## amorphous SnO2, reaction Sn-O + H2 → Sn-H + H-O of one molecule with one Sn-O bond, at one 2.03 Å bond picked as typical, with the attacked Sn bonded to 6 O, and the leaving O to 3 Sn at angles of 107° and 127° to the bond, with the molecule beside it, before it reacts
r2SCAN+rVV10 results
remark: a learned potential made the glass
distance from the attacked Sn to the leaving O: 2.04 Å
distance from the attacked Sn to the molecule's attacking H: 2.93 Å
distance from the molecule's attacking H to the transferred H: 0.76 Å
distance from the leaving O to the transferred H: 2.62 Å